At the ωB97M-V/SMD//B3LYP-D4 level, the AlCl2(H2O)-AsH2 cluster (model of AlAs) at the intermediate of its aqueous Al-As bond cleavage by water (3 further explicit waters, in pure water, hydrolysis; at this point: with the bond whole and no new group other than water on the metal) shows a Al-As Wiberg bond order (bond to the leaving group) of 0.32, an intrinsic atomic orbital charge on the central Al of 1.13 e and an intrinsic atomic orbital charge on the leaving As of 0.23 e.